Calculated properties

[RPBE//r2SCAN+rVV10] initially clean monoclinic HfO₂(1̄11) with 6.9 HBr per nm² adsorbed, reaction HBr(g) → HBr(surface, split or whole), 1.31 nm² cell (remark: not checked against measurements; a rebuilt layer, which a real surface needn't reach): average reaction energy from zero to this coverage = -0.59 eV, average ΔE of reaction over the coverage range from 5.3 per nm² to the present coverage = -0.08 eV
[r²SCAN] a-InGaZnO₄ (cooling rate 270 K/ps), Ga atom (bonded to 4 O at 1.84 to 1.92 Å), defect-free, quenched sample 8 (remark: such values missed their lab check; a learned potential made the glass; the sign means little, as η is near 1): nuclear quadrupole coupling constant C_Q of ⁷¹Ga = -10.5 MHz, η (EFG) = 0.94
[RPBE//rev-vdW-DF2] CH₃NHCH₂(ads) → CH₃NHCH(ads) + H(ads) on the Mo(110) surface (remark: not checked against measurements): ΔE_rxn (species adsorbed separately) = -0.33 eV
[HSE06 ΔSCF on r2SCAN+rVV10 geometries] α-cristobalite SiO2(101) with 4.9 single silanols per nm², surface O atom (bonded to Si, and to Si of the adsorbate; level with the adsorbate-free surface's top heavy atom) beside the adsorbed product of the step O-H* + SiMe2(NMe2)2 → O-SiMe2(NMe2)* + HNMe2, coverage 0.61 per nm² (remark: its lab check passed, but had no case like this; the product may have lower forms): E_B(O 1s) (adsorbate-free surface E_vac = 0, calibrated to one experimental line) = 537.64 eV, XPS chemical shift of O 1s from the substrate component = -0.32 eV
[ωB97M-V//r2SCAN+rVV10] F-terminated α-Al₂O₃(0001) (10.2 F/nm²), reaction Al(PMe3)* + PMe3(g) → Al(PMe3)2* at a top Al atom (originally bonded to 3 F and 3 O), in a rebuilt form of the surface, 1.37 nm² cell (remark: not checked against measurements; a state may be metastable; the starting site has a lower form; the surface has many rebuilt forms, and lower ones may exist): ΔE_uptake of the ligand = -0.10 eV
[GGA-PBEsol] B20 CoSi(001) / 7 atomic planes of N-terminated rock-salt TiN(111) / B20 CoSi(001) junction, listed from the bottom up, matched at 5:12:5 surface cells, strained by up to 2.4%, each crystal's close-packed rows turned from the last one's by 7° then 7° (remark: the same calculation in r2SCAN missed its lab check; an idealized interface): interfacial work of adhesion, TiN to upper CoSi = 2.18 J/m^2
[ωB97X-D3(BJ)] gaseous BaCl2⁺, doublet, cation of: barium dichloride: distance from central Ba to ligand Cl = 2.754 Å, Cl–Ba–Cl interatomic angle = 56 deg
[optB88-vdW//rev-vdW-DF2] ZnCl/W(110) adsorption system (remark: the same calculation in rev-vdW-DF2 missed its lab check): formation energy w.r.t. Zn(s) + HCl(g) + H₂(g) = -1.92 eV